HSE06 on r2SCAN geometries gives a Zn atom (bonded to 4 O; 3.98 Å from the defect) at an O vacancy holding one H (charge -1; as H on metal; the missing O was bonded to 2 Ga and 1 Zn; nearest metals Ga at 1.8 Å, Ga at 1.9 Å, Zn at 2.4 Å, Zn at 3.1 Å and Zn at 3.3 Å) in low-density a-InGaZnO4 (ρ = 5.24 g/cm³) (remark: such values missed their lab check; a learned potential made the glass; metals trap two of the electrons, and in HSE06 such forms are almost never as stable as charge +1) a ⁶⁷Zn NQCC (C_Q) of -16.3 MHz.